Relaxed structures from a DFT study of Sn on In's site at the P core of the 90° Shockley partial in InP (F-43m)

They can include metastable forms and reference structures, such as a clean host or a free molecule. Learned potentials proposed many of the starting structures, and made any amorphous part.

The defect in the dipole's cell (In287P288Sn, charge -2, net moment 1 μB), relaxed in r2SCAN:
576
Lattice="20.4103 -20.5032 0.021 22.9027 20.5032 -0.0398 0 0 16.707" pbc="T T T"
In 23.619 -16.666 0.04
P 16.277 -14.104 0.046
P 23.51 -14.107 0.021
In 18.693 -13.25 0.036
P 11.417 -10.688 0.045
P 18.669 -10.685 0.02
In 13.84 -9.815 0.022
In 21.082 -9.831 0.008
In 8.951 -6.376 0.033
In 16.327 -6.402 0.003
P 37.639 -3.867 0.02
P 8.855 -3.82 0.035
In 3.97 -2.988 0.038
In 37.216 0.35 0.01
P 36.878 2.927 0.038
In 39.284 3.83 0.031
P 31.889 6.339 0.028
P 17.443 6.453 -0.016
In 34.318 7.223 0.027
In 27.025 7.257 -0.014
P 27.053 9.82 -0.007
P 19.833 9.852 -0.013
In 15.04 10.644 0.001
In 22.234 10.7 -0.014
In 29.475 10.673 0.011
P 14.992 13.186 0.041
P 29.441 13.237 0
P 22.18 13.253 -0.004
In 17.362 14.091 -0.007
In 24.585 14.101 -0.005
P 24.463 16.654 0
In 19.6 17.516 0.014
P 21.228 -17.526 0.054
In 33.065 -3.144 0.143
P 3.572 -0.448 0.11
P 39.673 -0.439 0.064
In 1.153 0.424 0.071
In 8.198 0.399 0.05
In 31.894 3.75 0.068
In 14.545 0.596 0.193
P 33.638 -0.701 0.569
In 12.062 0.594 1.47
P 35.581 -0.489 1.804
P 12.752 -3.727 1.939
P 29.94 -0.511 1.946
In 25.388 0.438 1.949
In 12.669 -6.307 2.044
P 27.191 -3.879 2.04
In 29.588 -3.052 2.036
P 22.939 -0.428 2.032
P 11.432 3.038 2.017
P 25.711 2.987 2.032
In 28.175 3.805 2.034
In 6.763 3.89 2.047
In 13.793 3.945 2.04
In 9.069 7.275 2.025
In 20.029 -16.663 2.142
P 19.912 -14.104 2.121
P 27.087 -14.067 2.071
In 15.024 -13.291 2.137
In 22.315 -13.251 2.108
P 15.032 -10.703 2.117
P 22.278 -10.693 2.094
P 29.447 -10.689 2.062
In 31.859 -9.902 2.065
In 10.216 -9.776 2.132
In 17.456 -9.835 2.11
In 24.677 -9.831 2.085
P 31.837 -7.372 2.055
P 17.509 -7.265 2.105
P 24.703 -7.276 2.073
P 10.23 -7.187 2.119
In 19.934 -6.409 2.088
In 27.104 -6.434 2.061
P 5.23 -3.825 2.137
P 20.088 -3.847 2.085
In 22.513 -2.968 2.055
In 15.275 -2.931 2.059
In 36.421 -2.926 2.073
P 15.906 -0.445 2.112
In 18.275 0.43 2.093
In 40.863 0.423 2.149
P 4.402 2.971 2.101
P 18.509 2.988 2.068
In 35.578 3.651 2.146
In 20.9 3.865 2.063
P 35.511 6.276 2.107
P 21.002 6.423 2.068
P 28.247 6.378 2.063
P 13.846 6.478 2.067
In 30.685 7.222 2.119
In 16.248 7.278 2.073
In 23.406 7.283 2.068
P 16.243 9.821 2.086
P 23.434 9.841 2.077
P 30.706 9.808 2.099
In 18.627 10.697 2.077
In 25.847 10.694 2.082
P 18.569 13.247 2.079
P 25.812 13.254 2.088
In 20.961 14.102 2.083
In 28.229 14.118 2.094
P 20.832 16.652 2.088
In 23.22 17.509 2.084
P 22.872 20.056 2.097
P 17.626 -17.523 2.151
In 34.213 -6.51 2.17
In 7.651 -2.923 2.163
In 4.811 0.426 2.171
P 33.042 2.841 2.2
P 34.127 -3.987 2.28
P 7.263 -0.382 2.273
In 32.297 0.361 2.449
P 12.325 -0.425 3.859
Sn 37.273 0.308 3.884
In 28.8 0.419 4.002
P 28.239 -7.339 4.148
In 30.654 -6.597 4.147
P 30.625 -4.08 4.101
P 23.664 -3.851 4.145
P 37.675 -3.806 4.143
In 26.069 -2.992 4.127
In 11.644 -2.89 4.098
P 26.413 -0.445 4.102
In 21.784 0.441 4.149
P 29.357 2.935 4.149
P 14.928 2.973 4.113
P 22.087 2.992 4.143
In 17.314 3.84 4.147
In 10.274 3.937 4.118
In 24.51 3.854 4.127
P 24.617 6.417 4.147
P 10.265 6.478 4.115
In 27.041 7.271 4.149
P 21.235 -17.524 4.229
In 23.632 -16.669 4.213
P 16.283 -14.12 4.22
P 23.51 -14.112 4.196
In 18.695 -13.257 4.207
In 25.903 -13.258 4.177
P 11.419 -10.692 4.212
P 18.673 -10.693 4.193
P 25.851 -10.706 4.17
In 28.249 -9.878 4.154
In 13.831 -9.78 4.192
In 21.084 -9.837 4.182
P 21.128 -7.277 4.172
P 13.856 -7.192 4.165
In 16.305 -6.371 4.189
In 23.532 -6.407 4.159
In 9.03 -6.247 4.211
P 16.425 -3.806 4.189
P 9.07 -3.641 4.219
In 3.94 -2.996 4.214
In 18.89 -2.965 4.167
P 3.561 -0.451 4.208
P 19.355 -0.433 4.219
In 1.151 0.426 4.208
In 14.72 0.4 4.189
P 36.887 2.912 4.237
P 7.885 3.101 4.157
In 39.296 3.813 4.201
P 31.882 6.33 4.226
P 17.409 6.399 4.16
In 34.315 7.217 4.184
In 12.661 7.295 4.155
In 19.801 7.271 4.155
P 12.648 9.831 4.151
P 19.819 9.828 4.161
P 27.081 9.842 4.163
In 15.053 10.646 4.18
In 22.219 10.687 4.164
In 29.505 10.72 4.179
P 15.025 13.181 4.213
P 22.168 13.241 4.172
P 29.51 13.303 4.174
In 17.375 14.139 4.155
In 24.571 14.093 4.173
P 24.439 16.646 4.177
In 19.656 17.547 4.185
P 39.809 -0.416 4.298
In 31.87 3.739 4.281
In 32.924 -3.126 4.368
In 8.376 0.584 4.401
P 32.248 -0.633 4.942
In 10.859 0.587 5.663
P 30.196 -0.65 5.862
P 36.22 -0.406 6.141
P 29.454 -10.683 6.245
P 24.699 -7.277 6.248
In 27.103 -6.452 6.238
P 20.09 -3.851 6.245
P 27.178 -3.899 6.219
In 29.58 -3.137 6.175
In 22.512 -2.977 6.237
In 36.506 -2.963 6.247
P 22.928 -0.437 6.239
In 25.332 0.459 6.214
P 11.443 3.037 6.181
P 18.486 2.982 6.239
P 25.689 3.002 6.227
In 20.891 3.85 6.228
In 28.138 3.848 6.211
In 13.83 3.863 6.216
P 13.842 6.418 6.225
P 20.998 6.412 6.239
P 28.235 6.41 6.247
In 9.072 7.276 6.215
In 16.233 7.265 6.249
In 23.405 7.269 6.234
P 23.431 9.829 6.248
In 18.623 10.698 6.243
P 18.569 13.251 6.24
P 17.634 -17.509 6.342
In 20.038 -16.654 6.321
P 19.913 -14.097 6.3
P 27.089 -14.07 6.279
In 22.318 -13.25 6.286
In 15.072 -13.236 6.302
P 15.051 -10.664 6.278
P 22.277 -10.691 6.273
In 31.859 -9.869 6.262
In 10.218 -9.78 6.298
In 17.474 -9.822 6.279
In 24.675 -9.831 6.255
P 17.522 -7.26 6.263
P 31.848 -7.333 6.258
P 10.23 -7.19 6.296
In 34.238 -6.489 6.314
In 19.943 -6.407 6.259
In 12.668 -6.308 6.277
P 5.207 -3.853 6.29
P 12.74 -3.722 6.279
In 7.616 -2.929 6.285
In 15.243 -2.914 6.3
P 7.009 -0.439 6.332
In 4.641 0.419 6.331
In 18.118 0.436 6.294
In 40.973 0.454 6.35
P 4.39 2.978 6.289
In 35.658 3.831 6.312
In 6.762 3.882 6.273
P 35.558 6.4 6.282
In 30.675 7.247 6.293
P 16.24 9.813 6.267
P 30.702 9.826 6.273
In 25.845 10.677 6.251
P 25.802 13.237 6.257
In 20.965 14.101 6.264
In 28.217 14.097 6.256
P 20.842 16.65 6.273
In 23.232 17.516 6.276
P 22.974 20.071 6.306
P 34.19 -3.955 6.384
P 15.659 -0.377 6.413
P 33.227 2.937 6.37
In 33.818 0.433 6.665
P 10.584 -0.441 8.037
In 29.13 0.422 8.1
P 26.626 -0.435 8.21
P 25.868 -10.66 8.345
In 28.273 -9.832 8.331
P 28.285 -7.284 8.328
P 13.89 -7.237 8.342
In 30.687 -6.457 8.337
In 23.538 -6.4 8.339
P 30.738 -3.909 8.298
P 37.664 -3.87 8.346
P 16.476 -3.846 8.345
P 23.681 -3.839 8.324
In 18.918 -2.985 8.34
In 26.091 -2.962 8.301
In 11.27 -2.91 8.272
P 19.355 -0.451 8.332
In 21.755 0.448 8.31
In 37.33 0.382 8.307
P 7.941 2.977 8.338
P 22.069 2.997 8.322
P 29.402 2.966 8.268
P 15.008 3.107 8.328
In 10.3 3.892 8.279
In 17.381 3.91 8.332
In 24.491 3.866 8.313
P 10.261 6.439 8.296
P 24.599 6.422 8.331
P 17.443 6.453 8.336
In 12.661 7.255 8.311
In 19.83 7.305 8.327
In 27.024 7.26 8.339
P 12.652 9.794 8.314
P 27.053 9.822 8.347
P 19.832 9.857 8.333
In 22.235 10.698 8.339
P 22.182 13.25 8.35
In 17.375 14.089 8.335
P 21.238 -17.522 8.414
In 23.628 -16.66 8.397
P 16.283 -14.092 8.4
P 23.517 -14.1 8.375
In 18.7 -13.243 8.39
In 25.899 -13.208 8.352
P 11.416 -10.676 8.396
P 18.673 -10.679 8.374
In 13.84 -9.81 8.372
In 21.086 -9.826 8.362
P 21.129 -7.264 8.352
In 8.95 -6.375 8.387
In 16.327 -6.4 8.356
P 8.854 -3.819 8.389
In 3.976 -2.99 8.396
P 39.757 -0.438 8.392
In 8.196 0.4 8.406
P 36.89 2.94 8.389
In 31.895 3.758 8.417
In 39.298 3.846 8.387
P 31.888 6.346 8.38
In 34.314 7.237 8.373
In 15.041 10.654 8.354
In 29.475 10.674 8.364
P 14.999 13.198 8.393
P 29.44 13.238 8.354
In 24.588 14.099 8.351
P 24.469 16.651 8.359
In 19.626 17.513 8.358
In 33.121 -3.053 8.509
P 3.602 -0.448 8.477
In 1.195 0.432 8.453
In 14.546 0.596 8.545
P 33.827 -0.642 9.01
In 12.061 0.594 9.822
P 12.751 -3.726 10.292
P 29.971 -0.506 10.284
P 35.973 -0.512 10.268
In 25.386 0.441 10.302
P 27.089 -14.064 10.426
P 22.282 -10.689 10.447
P 29.452 -10.684 10.415
In 31.864 -9.896 10.417
In 24.681 -9.827 10.437
P 31.848 -7.364 10.407
P 24.709 -7.272 10.425
In 19.935 -6.407 10.442
In 27.11 -6.429 10.411
In 12.669 -6.306 10.397
P 27.203 -3.873 10.39
P 20.087 -3.845 10.438
In 22.511 -2.966 10.408
In 29.603 -3.048 10.379
In 15.275 -2.931 10.413
P 22.938 -0.426 10.385
In 18.274 0.431 10.447
P 11.432 3.037 10.37
P 18.508 2.988 10.42
P 25.71 2.989 10.386
In 28.174 3.808 10.386
In 6.765 3.893 10.402
In 13.793 3.944 10.393
In 20.899 3.868 10.416
P 21 6.426 10.42
P 28.246 6.381 10.417
P 13.846 6.477 10.419
In 9.072 7.279 10.379
In 16.248 7.276 10.424
In 23.406 7.284 10.423
P 16.244 9.819 10.435
P 23.433 9.842 10.432
In 18.629 10.692 10.427
In 25.847 10.694 10.437
P 18.571 13.242 10.429
P 25.812 13.254 10.445
In 20.963 14.097 10.438
P 20.834 16.647 10.444
In 23.222 17.509 10.441
P 17.632 -17.514 10.508
In 20.036 -16.657 10.498
P 19.916 -14.099 10.475
In 15.026 -13.28 10.487
In 22.319 -13.247 10.461
P 15.033 -10.694 10.469
In 10.215 -9.773 10.487
In 17.458 -9.831 10.463
P 17.51 -7.261 10.459
P 10.23 -7.185 10.473
In 34.222 -6.494 10.524
P 5.231 -3.826 10.496
In 36.503 -3.001 10.451
In 7.652 -2.924 10.52
P 15.905 -0.444 10.465
In 4.82 0.428 10.542
In 40.872 0.434 10.499
P 4.405 2.972 10.46
In 35.567 3.683 10.477
P 35.509 6.298 10.451
In 30.684 7.225 10.472
P 30.706 9.811 10.452
In 28.229 14.117 10.45
P 22.876 20.057 10.458
P 34.162 -3.966 10.633
P 7.269 -0.383 10.634
P 33.04 2.857 10.553
In 32.325 0.365 10.788
P 12.324 -0.425 12.212
In 28.81 0.419 12.338
P 30.63 -4.086 12.445
P 26.42 -0.444 12.448
In 37.212 0.399 12.389
P 23.508 -14.113 12.55
In 25.902 -13.259 12.531
P 18.674 -10.689 12.546
P 25.85 -10.707 12.523
In 28.248 -9.88 12.507
In 13.831 -9.778 12.547
In 21.085 -9.835 12.535
P 21.129 -7.276 12.524
P 28.238 -7.341 12.5
P 13.857 -7.191 12.519
In 30.653 -6.603 12.497
In 16.305 -6.37 12.543
In 23.533 -6.406 12.51
P 37.683 -3.867 12.542
P 16.425 -3.805 12.543
P 23.664 -3.85 12.495
In 18.89 -2.964 12.52
In 26.07 -2.99 12.473
In 11.645 -2.89 12.453
In 14.719 0.4 12.543
In 21.783 0.442 12.503
P 29.356 2.936 12.499
P 14.928 2.973 12.466
P 22.086 2.994 12.496
P 7.886 3.099 12.512
In 17.314 3.84 12.501
In 39.29 3.831 12.547
In 10.275 3.934 12.472
In 24.509 3.855 12.48
P 17.409 6.399 12.513
P 24.617 6.418 12.501
P 10.263 6.475 12.468
In 34.314 7.219 12.539
In 12.659 7.289 12.507
In 19.8 7.271 12.509
In 27.041 7.27 12.504
P 12.644 9.824 12.503
P 19.817 9.828 12.516
P 27.081 9.841 12.518
In 15.05 10.63 12.53
In 22.217 10.688 12.52
In 29.505 10.719 12.534
P 22.164 13.242 12.53
P 29.511 13.302 12.53
In 17.38 14.09 12.524
In 24.569 14.093 12.529
P 24.435 16.647 12.537
In 19.638 17.527 12.534
P 21.234 -17.526 12.586
In 23.631 -16.669 12.569
P 16.283 -14.106 12.57
In 18.697 -13.252 12.56
P 11.419 -10.691 12.566
In 9.031 -6.249 12.567
P 9.071 -3.642 12.575
In 3.936 -2.995 12.571
P 3.548 -0.451 12.57
P 19.354 -0.432 12.573
P 39.688 -0.436 12.564
In 1.133 0.422 12.579
P 36.873 2.958 12.559
In 31.865 3.746 12.634
P 31.881 6.335 12.58
P 15.021 13.163 12.561
In 32.93 -3.139 12.716
In 8.38 0.583 12.76
P 32.23 -0.648 13.271
In 10.862 0.586 14.019
P 30.188 -0.658 14.207
In 29.569 -3.146 14.512
P 36.157 -0.455 14.534
P 11.444 3.036 14.535
P 27.085 -14.074 14.633
In 22.309 -13.258 14.639
P 15.049 -10.666 14.632
P 22.272 -10.697 14.626
P 29.447 -10.69 14.598
In 31.853 -9.882 14.615
In 17.473 -9.823 14.633
In 24.67 -9.836 14.607
P 17.521 -7.261 14.617
P 24.693 -7.282 14.6
P 31.836 -7.349 14.612
In 27.097 -6.457 14.589
In 19.943 -6.408 14.612
In 12.669 -6.309 14.632
P 5.207 -3.854 14.645
P 20.091 -3.851 14.598
P 27.169 -3.904 14.566
P 12.741 -3.723 14.633
In 22.513 -2.978 14.588
In 36.483 -2.997 14.62
In 7.616 -2.93 14.639
P 22.93 -0.438 14.59
In 18.117 0.436 14.649
In 25.335 0.457 14.561
P 4.389 2.975 14.643
P 18.485 2.982 14.593
P 25.689 3.001 14.579
In 20.891 3.85 14.582
In 28.138 3.845 14.564
In 6.761 3.879 14.626
In 13.831 3.861 14.57
P 13.841 6.416 14.578
P 20.997 6.412 14.593
P 28.236 6.407 14.601
P 35.556 6.393 14.636
In 30.676 7.246 14.65
In 9.069 7.269 14.568
In 16.233 7.26 14.603
In 23.404 7.269 14.589
P 16.238 9.807 14.621
P 23.43 9.828 14.603
P 30.703 9.824 14.629
In 18.623 10.686 14.606
In 25.844 10.677 14.606
P 18.569 13.237 14.615
P 25.802 13.236 14.611
In 20.958 14.105 14.62
In 28.216 14.096 14.611
P 20.825 16.658 14.633
In 23.216 17.52 14.63
P 22.879 20.07 14.644
P 17.611 -17.519 14.685
In 20.021 -16.669 14.672
P 19.904 -14.108 14.653
In 15.069 -13.238 14.658
In 10.22 -9.784 14.656
P 10.232 -7.193 14.651
In 34.23 -6.524 14.662
P 34.172 -3.995 14.733
In 15.244 -2.914 14.655
P 7.006 -0.441 14.686
In 4.638 0.417 14.686
In 40.841 0.427 14.668
P 33.219 2.931 14.72
In 35.65 3.823 14.664
P 15.658 -0.377 14.768
In 33.783 0.421 14.976
P 10.586 -0.442 16.392
In 29.125 0.415 16.457
P 30.682 -3.941 16.65
In 11.271 -2.912 16.626
P 26.622 -0.439 16.56
P 29.401 2.959 16.622
In 10.3 3.891 16.633
P 10.259 6.437 16.65
In 25.892 -13.215 16.706
P 25.859 -10.669 16.698
In 28.263 -9.846 16.684
P 21.126 -7.268 16.705
P 28.266 -7.3 16.681
P 13.89 -7.241 16.696
In 30.666 -6.484 16.69
In 23.536 -6.404 16.692
P 16.477 -3.847 16.699
P 23.679 -3.842 16.677
In 18.92 -2.986 16.694
In 26.09 -2.966 16.653
P 19.356 -0.452 16.685
In 21.758 0.446 16.662
P 7.942 2.975 16.691
P 22.07 2.995 16.675
P 15.009 3.107 16.683
In 17.381 3.91 16.687
In 24.492 3.863 16.667
P 24.599 6.419 16.684
In 12.66 7.251 16.665
In 19.831 7.302 16.684
P 12.649 9.789 16.669
